Relaxed structures from a DFT study of an O dangling bond (backed by one Si) near the interface of SiO2 on Si(111) (model 2)

They can include metastable forms and reference structures, such as a clean host or a free molecule. Learned potentials proposed many of the starting structures, and made any amorphous part.

A reaction's end (H4O84Si183), relaxed in r2SCAN:
271
Lattice="11.5491 0 0 0 13.3358 0 0.6041 -0.0856 30.1759" pbc="T T T"
Si 10.332 3.592 0.532
Si 4.108 0.005 0.734
Si 0.038 0.022 0.836
Si 2.22 3.237 0.786
Si 3.985 6.659 0.816
Si 5.956 9.864 0.837
Si 5.99 3.324 0.945
Si 0.216 6.899 0.885
Si 7.858 6.634 0.984
Si 9.946 9.936 1.044
Si 2.015 9.992 0.956
Si 7.788 13.263 1.127
H 9.006 2.67 1.263
Si 2.065 5.518 1.52
Si 2.082 12.28 1.466
Si 0.284 2.203 1.649
Si 9.873 5.638 1.597
Si 3.986 8.863 1.624
Si 4.094 2.176 1.679
Si 5.911 5.55 1.682
Si 7.918 8.865 1.692
Si 5.87 12.084 1.685
Si 9.778 12.179 1.756
Si 7.717 2.116 1.904
Si 0.237 8.921 2.057
Si 2.098 5.524 3.936
Si 2.101 12.232 3.904
Si 0.208 2.215 4.016
Si 4.045 2.186 4.037
Si 5.927 5.542 4.035
Si 9.846 5.543 3.984
Si 4.023 8.875 4.003
Si 5.922 12.163 4.044
Si 7.896 8.878 4.05
Si 9.799 12.191 4.095
Si 7.894 2.223 4.197
Si 0.2 8.871 4.321
Si 2.113 1.077 4.81
Si 0.197 4.43 4.807
Si 4.008 4.42 4.803
Si 7.89 4.481 4.829
Si 5.948 7.771 4.811
Si 3.981 11.096 4.803
Si 7.862 11.087 4.85
Si 5.943 1.058 4.852
Si 9.842 1.088 4.85
Si 2.151 7.714 4.856
Si 9.782 7.732 4.885
Si 0.209 11.146 4.867
Si 2.117 1.074 7.182
Si 5.951 1.069 7.205
Si 9.825 1.088 7.207
Si 0.196 4.419 7.173
Si 4.024 4.422 7.173
Si 7.888 4.451 7.189
Si 2.138 7.732 7.204
Si 9.792 7.741 7.23
Si 5.952 7.766 7.177
Si 0.201 11.126 7.212
Si 4.014 11.096 7.169
Si 7.877 11.091 7.196
Si 5.958 3.309 7.949
Si 0.193 -0.009 8.019
Si 2.111 3.295 7.969
Si 9.809 3.317 7.963
Si 0.192 6.637 7.97
Si 4.047 6.637 7.993
Si 7.858 6.655 8.01
Si 2.108 9.973 7.965
Si 5.943 9.989 7.963
Si 9.813 9.988 7.962
Si 4.029 13.302 8.004
Si 7.885 13.309 7.984
Si 2.119 3.285 10.332
Si 5.964 3.304 10.315
Si 9.812 3.305 10.321
Si 11.743 6.637 10.324
Si 4.034 6.652 10.344
Si 2.116 9.986 10.315
Si 5.962 9.992 10.322
Si 9.817 9.987 10.321
Si 7.879 13.304 10.343
Si 11.735 -0.025 10.369
Si 7.861 6.65 10.36
Si 4.044 13.304 10.373
Si 4.053 2.197 11.147
Si 7.886 2.189 11.116
Si 11.729 2.195 11.132
Si 2.115 5.507 11.101
Si 5.932 5.518 11.122
Si 9.803 5.532 11.083
Si 4.037 8.895 11.109
Si 7.887 8.887 11.113
Si 11.744 8.87 11.089
Si 2.111 12.196 11.144
Si 9.797 12.201 11.142
Si 5.966 12.189 11.177
Si 2.113 5.491 13.45
Si 9.8 5.528 13.424
Si 11.762 8.873 13.435
Si 4.075 2.196 13.521
Si 7.895 2.185 13.477
Si 11.729 2.183 13.488
Si 5.908 5.519 13.468
Si 4.043 8.925 13.461
Si 7.905 8.882 13.469
Si 2.108 12.203 13.503
Si 9.787 12.202 13.507
Si 5.977 12.177 13.563
Si 7.856 4.429 14.18
Si 11.707 4.408 14.215
Si 2.149 7.729 14.154
Si 5.951 7.765 14.171
Si 9.842 7.75 14.186
Si 2.129 1.098 14.254
Si 5.999 1.067 14.333
Si 9.805 1.085 14.328
Si 11.713 11.091 14.255
Si 4.005 4.407 14.356
Si 4.011 11.134 14.376
Si 7.909 11.062 14.384
Si 7.813 4.46 16.503
Si 2.2 7.695 16.472
Si 9.913 7.721 16.518
Si 5.965 7.787 16.492
Si 2.144 1.109 16.604
Si 11.674 4.397 16.552
Si 11.701 11.085 16.607
Si 6.067 1.058 16.711
Si 9.797 1.086 16.718
Si 3.982 4.385 16.762
Si 7.949 10.996 16.786
Si 3.989 11.177 16.784
Si 7.914 6.7 17.197
Si 11.844 6.6 17.282
Si 2.036 9.882 17.277
Si 11.784 -0.007 17.379
Si 5.978 3.308 17.414
Si 9.683 3.381 17.364
Si 4.119 6.658 17.406
Si 5.914 9.965 17.378
Si 1.962 3.289 17.457
Si 9.908 9.835 17.527
Si 4.078 0.158 17.56
Si 7.948 13.206 17.605
O 7.894 6.79 18.83
H 6.1 3.359 18.901
O 1.688 9.52 18.861
O 11.884 0.074 19.025
O 9.429 3.633 18.982
O 4.263 6.839 19.047
O 4.171 0.66 19.148
O 1.645 3.218 19.08
Si 0.549 6.656 19.611
Si 5.571 9.773 19.668
Si 10.175 9.117 19.82
Si 8.246 -0.044 19.993
O 3.992 9.826 20.012
O 2.126 11.735 20.002
O 9.073 1.313 20.15
O 10.985 7.731 20.083
O 1.978 7.166 20.2
Si 7.606 7.614 20.171
O 6.187 8.377 20.211
Si 2.416 10.151 20.169
O 11.861 5.181 20.271
Si 1.171 12.991 20.339
Si 9.529 2.824 20.379
Si 0.835 3.642 20.423
O 8.686 8.802 20.387
Si 3.5 6.698 20.467
O 6.278 10.991 20.464
Si 3.808 0.702 20.737
O 9.119 12.12 20.719
O 11.094 2.743 20.764
O 10.877 10.242 20.756
O 6.881 0.103 20.877
O 2.195 0.783 20.87
O 3.548 5.138 20.88
O 7.603 6.471 21.291
H 1.927 9.64 21.443
Si 5.949 12.236 21.436
O 4.396 12.664 21.366
O 8.582 3.473 21.507
Si 10.425 11.596 21.519
O 11.641 12.659 21.481
O 4.459 1.894 21.617
O 1.814 3.415 21.69
O 4.088 7.48 21.752
Si 2.844 4.534 22.21
O 1.886 5.688 22.866
Si 7.591 6.472 22.896
Si 4.891 2.549 23.049
O 6.505 2.715 23.035
Si 7.942 3.466 22.998
O 5.093 9.5 23.008
O 6.258 11.882 22.972
Si 4.821 7.907 23.12
O 10.199 11.295 23.081
O 4.018 3.935 23.153
O 8.922 7.248 23.349
O 6.224 7.161 23.392
O 7.635 4.975 23.46
O 11.04 4.568 23.655
Si 5.931 10.585 23.872
O 9.058 2.851 24.014
Si 0.681 5.645 23.95
O 11.462 7.08 24.166
O 7.36 9.94 24.253
O 4.517 1.695 24.372
O 3.9 7.584 24.418
Si 10.468 3.388 24.64
Si 9.907 7.379 24.614
Si 10.683 11.578 24.601
O 11.608 2.249 24.662
O 11.348 13.038 24.758
O 11.809 10.52 25.112
O 5.027 11.018 25.134
O 2.253 0.792 25.245
O 9.605 8.845 25.216
O 1.453 5.104 25.27
Si 0.636 0.942 25.397
Si 8.461 9.968 25.425
O 9.308 11.36 25.466
Si 3.698 1.374 25.734
O 9.473 6.329 25.749
Si 3.877 7.537 26.038
O 10.244 3.929 26.16
O 2.596 10.805 26.219
Si 4.171 10.526 26.421
O 2.382 7.183 26.54
Si 1.032 10.559 26.537
O 4.604 0.365 26.631
O 4.872 6.422 26.645
O 4.365 8.946 26.649
O 3.451 2.669 26.678
Si 1.578 5.79 26.726
O 7.559 9.765 26.76
Si 10.178 5.385 26.871
O 11.9 1.025 26.985
O 11.624 6.013 27.229
O 0.762 9.209 27.403
O 12.008 11.779 27.418
O 6.965 12.797 27.57
O 9.731 13.114 27.65
O 2.386 4.837 27.727
O 4.745 11.335 27.695
Si 5.339 12.84 27.791
Si 11.334 13.165 27.902
Si 3.436 3.64 27.961
Si 5.293 5.894 28.112
O 4.912 4.312 28.169
O 9.3 5.552 28.201
O 6.853 6.187 28.299
Si 7.865 9.616 28.339
Si 8.384 12.576 28.349
O 8.654 8.199 28.473
O 8.636 11 28.73
Si 8.304 6.634 28.858
Si 0.806 8.973 29.001
O 10.947 3.405 29.172
O 4.964 0.057 29.275
O 2.996 2.898 29.332
O 4.527 6.647 29.335
O 11.794 0.041 29.427
O 6.587 9.581 29.352
O 0.825 7.408 29.494
O 2.181 9.684 29.541
H 6.752 3.136 29.648
O 11.035 9.699 29.638
O 8.271 0.111 29.695

A reaction's end (H4O84Si183), relaxed in HSE06:
271
Lattice="11.5491 0 0 0 13.3358 0 0.6041 -0.0856 30.1759" pbc="T T T"
Si 2.175 3.251 0.808
Si 4.11 13.331 0.758
Si 0.045 0.013 0.873
Si 9.829 3.32 0.944
Si 4.005 6.662 0.852
Si 0.192 6.86 0.916
Si 5.972 9.89 0.858
Si 6.019 3.297 1.002
Si 7.864 6.614 1.027
Si 2.003 9.968 0.996
Si 9.941 9.93 1.081
Si 7.828 0.009 1.159
Si 2.069 5.527 1.544
Si 2.086 12.264 1.492
Si 4 8.874 1.647
Si 0.215 2.215 1.66
Si 4.073 2.176 1.683
Si 5.911 5.53 1.718
Si 9.859 5.574 1.651
Si 7.916 8.856 1.713
Si 5.91 12.127 1.704
Si 9.777 12.177 1.777
Si 7.925 2.243 1.858
Si 0.219 8.888 2.085
Si 2.101 12.229 3.922
Si 0.201 2.205 4.03
Si 4.04 2.182 4.041
Si 2.094 5.523 3.955
Si 9.834 5.548 4.028
Si 4.025 8.876 4.021
Si 5.931 5.541 4.065
Si 7.893 8.877 4.069
Si 5.922 12.168 4.057
Si 9.799 12.196 4.112
Si 7.893 2.222 4.169
Si 0.197 8.868 4.347
Si 2.111 1.076 4.818
Si 5.951 1.066 4.845
Si 0.192 4.423 4.82
Si 4.006 4.415 4.812
Si 5.947 7.77 4.829
Si 3.983 11.096 4.814
Si 9.831 1.093 4.865
Si 7.885 4.465 4.853
Si 2.152 7.712 4.869
Si 9.778 7.737 4.91
Si 0.208 11.145 4.878
Si 7.862 11.089 4.858
Si 2.114 1.073 7.186
Si 5.951 1.072 7.197
Si 9.822 1.086 7.215
Si 0.195 4.416 7.182
Si 4.022 4.419 7.179
Si 7.885 4.447 7.205
Si 2.138 7.732 7.212
Si 9.788 7.742 7.248
Si 5.951 7.766 7.19
Si 0.201 11.125 7.22
Si 4.014 11.097 7.176
Si 7.876 11.091 7.201
Si 0.191 -0.01 8.021
Si 2.111 3.292 7.973
Si 5.955 3.306 7.954
Si 9.809 3.315 7.969
Si 0.191 6.636 7.973
Si 4.046 6.634 7.997
Si 7.855 6.653 8.018
Si 2.109 9.973 7.967
Si 5.943 9.99 7.967
Si 9.812 9.99 7.968
Si 4.031 13.305 8.001
Si 7.881 13.31 7.983
Si 2.119 3.282 10.332
Si 5.962 3.302 10.316
Si 9.812 3.304 10.323
Si 11.743 6.636 10.322
Si 4.033 6.65 10.344
Si 2.117 9.987 10.313
Si 5.962 9.992 10.322
Si 9.817 9.989 10.322
Si 7.877 13.303 10.339
Si 11.735 -0.025 10.367
Si 7.859 6.65 10.363
Si 4.045 13.305 10.367
Si 4.053 2.195 11.143
Si 7.885 2.187 11.111
Si 11.729 2.194 11.129
Si 2.113 5.505 11.095
Si 5.931 5.516 11.117
Si 9.802 5.532 11.077
Si 4.038 8.894 11.103
Si 7.887 8.887 11.109
Si 11.745 8.87 11.082
Si 2.112 12.196 11.135
Si 9.796 12.203 11.136
Si 5.966 12.19 11.171
Si 2.11 5.489 13.44
Si 9.799 5.529 13.413
Si 11.764 8.873 13.424
Si 4.077 2.195 13.513
Si 7.895 2.182 13.468
Si 11.729 2.182 13.482
Si 5.907 5.518 13.459
Si 4.044 8.926 13.45
Si 7.904 8.882 13.462
Si 2.109 12.204 13.491
Si 9.787 12.203 13.496
Si 5.979 12.177 13.552
Si 2.151 7.727 14.136
Si 2.131 1.098 14.241
Si 7.856 4.427 14.163
Si 11.703 4.409 14.203
Si 5.95 7.764 14.158
Si 9.843 7.752 14.171
Si 11.714 11.091 14.238
Si 6.001 1.065 14.324
Si 9.806 1.084 14.318
Si 4.003 4.406 14.339
Si 4.013 11.135 14.36
Si 7.911 11.063 14.369
Si 11.663 4.4 16.538
Si 7.81 4.459 16.481
Si 2.205 7.697 16.45
Si 9.915 7.723 16.498
Si 5.963 7.788 16.477
Si 2.148 1.111 16.587
Si 11.704 11.084 16.586
Si 6.074 1.059 16.7
Si 9.801 1.084 16.705
Si 3.978 4.385 16.737
Si 7.955 10.997 16.765
Si 3.993 11.185 16.762
Si 7.916 6.699 17.166
Si 2.043 9.886 17.249
Si 11.848 6.605 17.258
Si 5.918 9.971 17.349
Si 11.792 -0.009 17.361
Si 1.956 3.294 17.428
Si 5.974 3.311 17.389
Si 9.672 3.378 17.352
Si 4.118 6.656 17.39
Si 4.083 0.164 17.544
Si 9.913 9.835 17.508
Si 7.958 13.203 17.592
O 7.898 6.779 18.798
O 1.703 9.523 18.832
H 6.09 3.37 18.875
O 11.903 0.06 19.005
O 1.634 3.227 19.049
O 9.401 3.618 18.968
O 4.252 6.824 19.032
O 4.174 0.661 19.133
Si 0.553 6.662 19.585
Si 5.581 9.769 19.636
Si 10.175 9.115 19.802
Si 8.258 -0.057 19.983
O 4.004 9.823 19.98
O 2.142 11.728 19.983
O 9.079 1.301 20.136
Si 7.607 7.603 20.133
O 10.992 7.736 20.056
Si 2.43 10.145 20.14
O 11.857 5.188 20.239
O 1.979 7.161 20.188
O 6.193 8.37 20.167
Si 1.185 12.978 20.318
Si 9.517 2.815 20.364
Si 0.826 3.651 20.387
O 8.688 8.783 20.357
O 6.288 10.974 20.448
Si 3.499 6.697 20.455
Si 3.816 0.688 20.722
O 11.083 2.761 20.738
O 9.133 12.121 20.725
O 10.863 10.229 20.757
O 6.891 0.083 20.861
O 2.205 0.767 20.857
O 3.554 5.142 20.879
O 7.596 6.458 21.252
O 4.407 12.648 21.334
H 1.939 9.63 21.411
Si 5.956 12.22 21.413
O 8.572 3.436 21.511
Si 10.438 11.59 21.517
O 11.658 12.642 21.458
O 4.462 1.865 21.628
O 1.805 3.416 21.65
O 4.085 7.482 21.74
Si 2.835 4.524 22.189
O 1.871 5.67 22.848
Si 7.585 6.461 22.852
Si 7.926 3.455 22.995
O 5.074 9.493 23.024
O 6.246 11.871 22.953
Si 4.876 2.534 23.055
O 6.49 2.709 23.052
O 3.996 3.914 23.137
Si 4.822 7.898 23.108
O 10.235 11.303 23.085
O 8.92 7.231 23.3
O 7.622 4.971 23.427
O 6.233 7.165 23.353
O 11.036 4.558 23.664
Si 0.673 5.643 23.93
Si 5.901 10.595 23.869
O 9.039 2.867 24.035
O 11.445 7.073 24.136
O 7.322 9.962 24.282
O 4.497 1.703 24.39
O 3.932 7.54 24.417
Si 9.894 7.406 24.56
Si 10.689 11.578 24.612
O 11.576 2.249 24.716
Si 10.452 3.394 24.651
O 11.357 13.035 24.78
O 9.597 8.876 25.136
O 4.983 11.053 25.11
O 11.796 10.519 25.153
O 2.241 0.807 25.286
O 1.45 5.129 25.253
Si 0.625 0.939 25.434
Si 8.454 9.983 25.418
O 9.299 11.373 25.453
O 9.44 6.399 25.734
Si 3.693 1.383 25.76
Si 3.913 7.537 26.035
O 10.23 3.984 26.161
O 2.581 10.788 26.24
Si 4.161 10.539 26.407
O 2.416 7.188 26.534
O 4.389 8.961 26.606
Si 1.024 10.549 26.574
O 4.609 0.385 26.655
O 3.439 2.675 26.702
Si 1.587 5.815 26.703
O 4.909 6.448 26.68
Si 10.173 5.465 26.816
O 7.601 9.738 26.773
O 11.879 1.018 27.021
O 11.624 6.058 27.188
O 0.756 9.203 27.447
O 12.017 11.776 27.45
O 6.963 12.793 27.598
O 2.347 4.837 27.713
O 4.744 11.341 27.676
O 9.733 13.091 27.688
Si 5.337 12.842 27.809
Si 11.333 13.149 27.943
Si 3.41 3.654 27.976
Si 5.317 5.886 28.138
O 4.883 4.321 28.176
O 9.351 5.53 28.204
O 6.895 6.099 28.309
Si 7.874 9.598 28.358
Si 8.378 12.563 28.382
O 8.639 8.162 28.493
O 8.633 10.986 28.744
Si 8.316 6.601 28.895
H 9.848 3.771 29.02
Si 0.793 8.955 29.046
O 4.947 0.031 29.294
O 2.941 2.939 29.347
O 4.587 6.646 29.37
O 6.603 9.575 29.374
O 11.807 0.04 29.456
O 10.394 3.123 29.477
O 0.791 7.386 29.528
O 2.172 9.649 29.583
O 8.262 0.102 29.717
H 6.732 3.175 29.695
O 11.027 9.686 29.675

A reaction's end (H4O84Si183), relaxed in HSE06:
271
Lattice="11.5491 0 0 0 13.3358 0 0.6041 -0.0856 30.1759" pbc="T T T"
Si 9.792 2.792 0.612
Si 4.115 0.007 0.749
Si 2.169 3.238 0.783
Si 3.996 6.641 0.845
Si 0.247 6.927 0.913
Si 5.954 9.888 0.853
Si 0.079 13.29 0.868
Si 6.009 3.292 0.97
Si 7.804 6.657 1.008
Si 2.033 9.979 0.99
Si 9.945 9.935 1.071
H 9.982 4.426 1.199
Si 7.794 13.299 1.162
Si 2.059 5.511 1.541
Si 2.118 12.254 1.503
Si 0.245 2.156 1.642
Si 4.001 8.849 1.645
Si 4.07 2.185 1.678
Si 5.9 5.513 1.72
Si 9.851 5.85 1.723
Si 7.906 8.884 1.714
Si 5.881 12.106 1.713
Si 7.872 2.193 1.84
Si 9.774 12.174 1.773
Si 0.242 8.938 2.091
Si 2.105 12.232 3.929
Si 0.194 2.203 4.011
Si 4.04 2.186 4.036
Si 2.094 5.526 3.952
Si 4.024 8.878 4.02
Si 5.924 5.543 4.064
Si 9.833 5.574 4.071
Si 7.888 8.888 4.071
Si 5.917 12.172 4.063
Si 9.799 12.193 4.108
Si 7.905 2.224 4.153
Si 0.202 8.877 4.352
Si 2.109 1.084 4.814
Si 5.955 1.076 4.839
Si 0.196 4.422 4.811
Si 4.003 4.416 4.814
Si 7.879 4.467 4.847
Si 5.945 7.773 4.829
Si 3.982 11.097 4.822
Si 9.833 1.09 4.86
Si 2.153 7.715 4.87
Si 9.776 7.766 4.93
Si 7.859 11.097 4.863
Si 0.21 11.152 4.884
Si 2.113 1.077 7.184
Si 5.952 1.077 7.193
Si 9.822 1.089 7.211
Si 0.193 4.417 7.177
Si 4.019 4.422 7.18
Si 7.884 4.448 7.202
Si 2.137 7.734 7.214
Si 5.95 7.769 7.19
Si 0.201 11.13 7.225
Si 4.013 11.097 7.182
Si 7.874 11.096 7.206
Si 9.787 7.755 7.264
Si 0.191 -0.004 8.022
Si 7.88 -0.02 7.983
Si 2.108 3.295 7.973
Si 5.953 3.309 7.954
Si 9.807 3.317 7.967
Si 0.19 6.637 7.972
Si 4.045 6.637 7.998
Si 7.853 6.655 8.018
Si 2.107 9.975 7.971
Si 5.943 9.992 7.971
Si 9.811 10.001 7.978
Si 4.031 13.309 7.999
Si 7.877 -0.029 10.34
Si 2.118 3.285 10.333
Si 5.962 3.305 10.316
Si 9.811 3.306 10.322
Si 11.742 6.637 10.322
Si 4.032 6.652 10.346
Si 2.115 9.988 10.316
Si 5.962 9.994 10.325
Si 9.816 9.993 10.33
Si 4.044 -0.029 10.365
Si 11.734 -0.021 10.368
Si 7.858 6.651 10.363
Si 4.052 2.197 11.143
Si 7.885 2.19 11.112
Si 11.728 2.196 11.13
Si 2.112 5.507 11.096
Si 5.93 5.518 11.119
Si 9.801 5.533 11.078
Si 4.037 8.896 11.106
Si 7.886 8.888 11.112
Si 11.743 8.871 11.085
Si 2.112 12.199 11.135
Si 9.796 12.208 11.14
Si 5.965 12.192 11.171
Si 2.11 5.49 13.441
Si 9.798 5.529 13.414
Si 11.763 8.872 13.427
Si 4.076 2.195 13.512
Si 7.895 2.184 13.47
Si 11.728 2.183 13.482
Si 5.906 5.519 13.46
Si 4.044 8.926 13.454
Si 7.903 8.881 13.465
Si 2.109 12.205 13.491
Si 9.787 12.205 13.499
Si 5.978 12.178 13.552
Si 2.15 7.728 14.139
Si 2.13 1.098 14.241
Si 7.855 4.428 14.165
Si 11.703 4.409 14.204
Si 5.949 7.764 14.163
Si 9.842 7.751 14.174
Si 11.714 11.091 14.239
Si 6 1.066 14.324
Si 9.806 1.085 14.32
Si 4.003 4.407 14.34
Si 4.013 11.135 14.361
Si 7.91 11.063 14.37
Si 11.663 4.4 16.539
Si 7.809 4.458 16.483
Si 2.204 7.695 16.453
Si 9.914 7.721 16.502
Si 5.963 7.786 16.482
Si 2.147 1.11 16.587
Si 11.705 11.083 16.586
Si 6.074 1.057 16.699
Si 9.801 1.083 16.707
Si 3.978 4.384 16.737
Si 7.955 10.996 16.766
Si 3.994 11.182 16.762
Si 7.916 6.697 17.175
Si 2.043 9.884 17.25
Si 11.847 6.604 17.261
Si 11.792 -0.011 17.361
Si 1.956 3.293 17.429
Si 5.973 3.309 17.389
Si 9.673 3.378 17.352
Si 4.117 6.654 17.393
Si 5.918 9.97 17.352
Si 4.083 0.16 17.543
Si 9.913 9.835 17.508
Si 7.956 13.202 17.592
O 7.899 6.775 18.806
O 1.702 9.521 18.831
H 6.088 3.368 18.874
O 11.905 0.056 19.004
O 1.635 3.227 19.048
O 9.401 3.62 18.966
O 4.248 6.819 19.035
O 4.176 0.652 19.131
Si 0.551 6.659 19.589
Si 5.581 9.765 19.64
Si 10.175 9.116 19.802
Si 8.258 -0.057 19.982
O 4.004 9.819 19.978
O 2.142 11.724 19.983
O 9.076 1.303 20.128
Si 7.61 7.603 20.142
O 10.989 7.734 20.055
Si 2.43 10.142 20.141
O 11.857 5.185 20.238
O 1.976 7.16 20.189
O 6.194 8.365 20.168
Si 1.186 12.975 20.319
Si 9.517 2.816 20.363
Si 0.826 3.647 20.388
O 8.688 8.789 20.354
O 6.288 10.972 20.448
Si 3.496 6.693 20.459
Si 3.818 0.684 20.72
O 11.083 2.755 20.731
O 9.135 12.12 20.717
O 10.867 10.23 20.754
O 6.892 0.08 20.861
O 2.207 0.764 20.853
O 3.548 5.14 20.884
O 7.609 6.467 21.267
O 4.409 12.646 21.337
H 1.94 9.626 21.412
Si 5.958 12.216 21.416
O 8.573 3.437 21.507
Si 10.438 11.59 21.515
O 11.658 12.641 21.457
O 4.464 1.866 21.618
O 1.805 3.41 21.65
O 4.084 7.482 21.74
Si 2.831 4.519 22.195
O 1.866 5.661 22.855
Si 7.586 6.457 22.869
Si 4.879 2.53 23.047
O 6.492 2.702 23.04
Si 7.929 3.448 22.995
O 5.086 9.487 23.018
O 6.253 11.865 22.953
O 3.996 3.907 23.136
Si 4.821 7.895 23.11
O 10.226 11.302 23.081
O 8.916 7.222 23.336
O 7.617 4.962 23.429
O 6.226 7.152 23.359
O 11.032 4.546 23.666
Si 0.667 5.628 23.941
Si 5.914 10.585 23.868
O 9.039 2.853 24.027
O 11.445 7.06 24.151
O 7.337 9.951 24.275
O 4.505 1.69 24.378
O 3.921 7.55 24.415
Si 9.896 7.379 24.597
Si 10.691 11.572 24.607
O 11.576 2.236 24.706
Si 10.447 3.381 24.659
O 11.36 13.027 24.776
O 11.803 10.507 25.13
O 4.996 11.038 25.111
O 9.595 8.851 25.174
O 2.245 0.804 25.269
O 1.449 5.106 25.258
Si 0.628 0.933 25.429
Si 8.458 9.971 25.424
O 9.307 11.358 25.456
Si 3.696 1.375 25.746
O 9.462 6.361 25.761
Si 3.891 7.537 26.033
O 10.225 3.954 26.166
O 2.584 10.811 26.226
Si 4.159 10.539 26.404
O 2.396 7.178 26.525
O 4.606 0.377 26.647
O 4.361 8.959 26.614
Si 1.026 10.558 26.552
O 3.454 2.671 26.686
Si 1.584 5.794 26.708
O 4.891 6.448 26.674
O 7.582 9.749 26.771
Si 10.172 5.413 26.863
O 11.902 1.008 27.017
O 11.632 6.008 27.22
O 0.776 9.214 27.436
O 11.992 11.773 27.42
O 6.964 12.797 27.584
O 2.379 4.837 27.712
O 4.746 11.339 27.674
O 9.736 13.102 27.708
Si 5.339 12.841 27.799
Si 11.338 13.155 27.942
Si 3.433 3.648 27.959
Si 5.312 5.887 28.126
O 4.906 4.314 28.163
O 9.349 5.57 28.23
O 6.88 6.142 28.303
Si 7.862 9.614 28.354
Si 8.375 12.573 28.378
O 8.637 8.191 28.502
O 8.628 10.994 28.742
Si 8.313 6.623 28.875
Si 0.812 8.982 29.032
O 4.952 0.03 29.288
O 10.317 2.79 29.262
O 2.967 2.929 29.332
O 4.569 6.628 29.367
O 6.588 9.589 29.372
O 11.86 -0.024 29.452
O 0.831 7.415 29.522
O 2.184 9.682 29.581
O 8.223 0.081 29.729
H 6.717 3.172 29.666
O 11.039 9.694 29.67
